First-principles data

Si-H oxidation in Si(OH)3-H by H2O2 with F⁻ in water (microsolvated by 3 additional waters, 1 M etchant with its components preassociated, oxidation via a stepwise route) was studied in ωB97M-V/SMD//B3LYP-D4 (remark: this method missed its lab check), where its ΔEel(separated reactants → reactant complex) equals -61.2 kJ mol⁻¹, its ΔEel(separated reactants → TS1, Si–O formation + 3 H transfers) equals 25.7 kJ mol⁻¹, its electronic energy of the intermediate adduct with respect to the isolated reactants equals 1.0 kJ mol⁻¹ and its Eel(product complex) − Eel(separated reactants) equals -509.7 kJ mol⁻¹.